Calculated properties

[DFT-r2SCAN] Be2BaP2 [I4/mmm, No. 139], temperature: 600, doping: 20: conductivity effective mass at an electron concentration of 10²⁰ cm⁻³ and 600 K = 0.50 m_e, n-type Fermi surface complexity factor Nv*K* at 10²⁰ cm⁻³ and 600 K = 2.1, maximum n-type power factor along the best axis at 600 K (τ = 10 fs) = 24.4 μW/(cm K²), inertial (conductivity) effective mass at 600 K with 10²⁰ holes/cm³ = 0.69 m_e, complexity factor Nv*K* at a hole doping level of 10²⁰ cm⁻³ and T = 600 K = 2.0, doping-optimized p-type power factor along the most favorable axis at 600 K for a 10 fs scattering time = 45.5 μW/(cm K²)
[r²SCAN+rVV10] NbLiO2F2 [C2, No. 5]: formation enthalpy = -3.10 eV atom⁻¹
[DFT-r2SCAN] TaBa2TlO6 [R-3, No. 148]: electron effective mass for density of states calculations = 0.78 m_e, m*e along the lightest axis = 0.38 m_e, effective electron mass mn* in the direction of largest mass = 0.38 m_e, vertical energy gap from the conduction band edge to the next band up = 2.06 eV, DOS effective mass md* for holes = 7.71 m_e, minimum eigenvalue of the hole effective-mass tensor = 0.81 m_e
[DFT-r2SCAN] TcZrSb [F-43m, No. 216]: volume per atom = 21.5 Å³ per atom
[r²SCAN+rVV10] Al3Zn2Sb3Se2 [Imm2, No. 44]: highest hole effective mass in any crystal direction = 11.09 m_e, DOS effective mass md* for holes = 0.71 m_e, VB1–VB2 splitting at the VBM = 0.72 eV, smallest energy separation to the next band among states near the valence band maximum = 0.43 eV, averaged effective mass of the heavier carrier type (electron or hole) = 0.30 m_e
[DFT-r2SCAN] Eu2H3Cl [P-3m1, No. 164] (remark: the magnetic order is undecided): maximum local moment m_max = 6.64 μB, magnetisation μ0M = 1.73 T, energy advantage of parallel spin alignment over the best alternative arrangement = 0.0 meV per magnetic atom
[r²SCAN+U] clinopyroxene CoCaSi2O6: density = 3.75 g/cm³, energy above the lowest-energy combination of other phases = -9 meV/atom
[G0W0 from r²SCAN (with r²SCAN's spin-orbit coupling added)] ZnK2Cs2P2 [R-3m, No. 166]: calculated spin-orbit-corrected G0W0 minimum direct gap = 2.40 eV, calculated G₀W₀+SOC gap difference Eg(direct) − Eg(fundamental) = 0.27 eV